Calculated properties

DFT-r2SCAN predicts that an O atom (bonded to 1 In, 2 Ga and 1 Zn; 3.39 Å from the defect) at an O vacancy (charge 0; the missing O was bonded to 1 In and 3 Ga; nearest metals Ga at 1.8 Å, Ga at 2.3 Å, Ga at 2.3 Å, In at 2.4 Å and Ga at 3.6 Å) in InGaZnO4 in the amorphous state (remark: such values missed their lab check; a learned potential made the glass; it may ionize in a larger cell) has a ¹⁷O NMR quadrupolar coupling parameter C_Q of 2.44 MHz and an EFG tensor asymmetry of 0.37.